At the LDA level, Y<sub>4</sub>AlGa<sub>3</sub>O<sub>12</sub> (P-1) (remark: doubtful: it includes the strain energy of another functional's geometry) shows a formation energy referenced to the Pnma phases of YGaO<sub>3</sub> and YAlO<sub>3</sub> of 4.875 meV per atom.